At the GGA-PBE level, a neutral P vacancy (site 2 of 3) in In2PAs in Cm (24-atom cell) shows an average outward movement of the atoms coordinating the defect site of -0.133 Å and a max. displacement of host atoms of 0.556 Å.
According to GGA-PBE, the neutral O vacancy (5-fold site) in NaRbH2O2 in Pm, No. 6 (+1% biaxial strain in the (001) plane of the ordered structure, 36-atom supercell) has an average outward movement of the atoms coordinating the defect site of -1.782 Å and a max. displacement of host atoms of 1.871 Å.
At the GGA-PBE level, the neutral C vacancy (site 1 of 3) in ordered W0.4Mo0.6C in P-6m2, No. 187 (40-site supercell) shows an average outward movement of the atoms coordinating the defect site of 0.015 Å and a max. displacement of host atoms of 0.028 Å.
At the GGA-PBEsol level, neutral Hg on the Te site (site 2 of 3) in Hg5CdTe6 in P31m, No. 157 (36-site supercell) shows an average outward movement of the atoms coordinating the defect site of 0.060 Å and a max. displacement of host atoms of 0.283 Å.